DFT results

1. half-Heusler SnNiTi: GGA-PBE Hill-averaged shear modulus GH 67.99 GPa, Hill-averaged Young's modulus 172.6 GPa, C11 220.4 GPa, C12 76.88 GPa, C44 65.59 GPa [measured: shear modulus 67.5 GPa (half-Heusler, isotropic polycrystal, printed as c44, RUS), Young's modulus 171.6 GPa (half-Heusler, polycrystal, hot-pressed, RUS)]
2. Ag₆AuPd (space group P4/mmm): SevenNet-0 (machine-learned potential) Hill-averaged shear modulus GH 17.83 GPa, Hill-averaged Young's modulus 50.52 GPa, C11 116.3 GPa, C12 93.19 GPa, C13 93.64 GPa, C33 115.7 GPa
3. ordered ZnS₀.₈Te₀.₂ (space group R3m): Stillinger-Weber (force field) Hill-averaged shear modulus GH 34.93 GPa, Hill-averaged Young's modulus 94.43 GPa, C11 185.8 GPa, C12 93.62 GPa, C13 72.23 GPa, C33 130.8 GPa
4. LiCl (space group F-43m): GGA-PBEsol Hill-averaged shear modulus GH 8.02 GPa, Hill-averaged Young's modulus 21.80 GPa, C11 31.28 GPa, C12 22.93 GPa, C44 12.40 GPa [measured: LiCl (NaCl structure, Fm-3m): Young's modulus 47.97 GPa (polycrystal, 298 K, Voigt-Reuss-Hill average of single-crystal constants, from single-crystal elastic constants); LiCl (rock salt, Fm-3m): shear modulus 19.26 GPa (295 K, Hill average of single-crystal constants, ultrasonic pulse)]
5. ordered Sn₀.₂₅Si₀.₇₅O₂ (space group C2): MACE-MPA-0+D3(BJ) (machine-learned potential) Hill-averaged shear modulus GH 23.92 GPa, Hill-averaged Young's modulus 44.90 GPa
6. RhRe (space group P4/mmm): PET-OMAD-S (machine-learned potential) Hill-averaged shear modulus GH 183.0 GPa, Hill-averaged Young's modulus 462.1 GPa, C11 640.7 GPa, C12 137.3 GPa, C13 216.4 GPa, C33 498.7 GPa
7. SrAs₂O₆ (space group P-31m): r²SCAN Hill-averaged shear modulus GH 66.85 GPa, Hill-averaged Young's modulus 170.8 GPa, C11 299.9 GPa, C12 114.9 GPa, C13 59.43 GPa
8. Mg5ZnSe6 (space group C2/m): MACE-MPA-0 (machine-learned potential) Hill-averaged shear modulus GH 38.68 GPa, Hill-averaged Young's modulus 96.30 GPa, Poisson's ratio (Hill) 0.245, longitudinal sound velocity vl (polycrystalline) 5.077 km/s, polycrystalline shear wave velocity 2.951 km/s, Debye characteristic temperature from elastic data 355.7 K
9. IrCoSi₄ (space group R-3m): PET-OMat-S (machine-learned potential) Hill-averaged shear modulus GH 51.93 GPa, Hill-averaged Young's modulus 140.8 GPa, C11 225.2 GPa, C12 109.3 GPa, C13 139.6 GPa, C33 240.2 GPa
10. ordered In₀.₅Ga₀.₅BN₂ (space group P-42m): SevenNet-l3i5+D3(BJ) (machine-learned potential) Hill-averaged shear modulus GH 111.8 GPa, Hill-averaged Young's modulus 285.0 GPa, C11 296.5 GPa, C12 149.8 GPa, C13 158.2 GPa, C33 390.1 GPa
11. Ga2AlAs3 (space group P3m1): PET-OMAD-S+D3(BJ) (machine-learned potential) Hill-averaged shear modulus GH 37.10 GPa, Hill-averaged Young's modulus 94.67 GPa, C11 128.4 GPa, C12 45.83 GPa, C13 36.98 GPa, C33 136.8 GPa
12. AlCr₃N (space group Pm-3m), constrained to the Cr₃GaN lattice: MACE-MPA-0 (machine-learned potential) Hill-averaged shear modulus GH 76.14 GPa, Hill-averaged Young's modulus 206.2 GPa, C11 397.3 GPa, C12 154.8 GPa, C44 55.25 GPa, Poisson's ratio (Hill) 0.354